Calculated properties

## monoclinic zirconia (P2_1/c), N at the O position adjacent to Cl at the O position, charge +3, spin 1/2, on the O site with 3 Zr at a mean 2.09 Å and the O site with 3 Zr at a mean 2.09 Å, about C1 symmetry, nucleus: Zr with 7 O at 2.03 to 2.28 Å, 3.1 Å from the atom with the most spin
DD-PBE0 on HSE06 geometries results
remark: the isotropic part lacks core polarization
b(⁹¹Zr) (axial hf coupling, A∥ = a + 2b): -3.08 MHz